Computed values

At the PET-OMat-S+D3(BJ) (machine-learned potential) level, a copper-on-mercury substitution (Cu_Hg) (next to 2 Se and 2 Te) in ordered Cd0.6Hg0.4Se0.8Te0.2 (No. 1) (1 of 6 replaced) shows an energy of substitution of 0.39 eV. At the PBEsol level, a nitrogen-on-oxygen substitution (N_O) (next to 1 Nb) in ZrNbO4F (No. 17) (1 of 16 replaced) shows an energy of substitution of 5.33 eV. According to PBEsol, a zirconium-on-hafnium substitution (Zr_Hf) in Hf2CoAl8 (No. 123) (1 of 8 replaced) has an energy of substitution of -0.39 eV. According to MS-B86bl, S substituting for Se (6-fold site) in As8Se3 (R-3m) (1 in 12) (remark: doubtful: it includes the strain energy of another functional's geometry) has an energy of substitution of 0.12 eV. At the TM level, a cadmium-on-bismuth substitution (Cd_Bi) in Pd3Bi2MnO8 (No. 2) (1 of 4 replaced) (remark: doubtful: it includes the strain energy of another functional's geometry) shows an energy of substitution of 0.45 eV. According to r2SCAN, a manganese-on-magnesium substitution (Mn_Mg) in cubic trimagnesium dinitride (1 of 24 replaced) has an energy of substitution of 0.94 eV. At the r2SCAN level, a lead-on-antimony substitution (Pb_Sb) in Mn2Ni9Sb (No. 123) (1 of 4 replaced) (remark: doubtful) shows an energy of substitution of 1.25 eV. At the r²SCAN+rVV10 level, a lutetium-on-scandium substitution (Lu_Sc) in orthorhombic perovskite scandium orthoaluminate (1 of 8 replaced) shows an energy of substitution of -0.05 eV.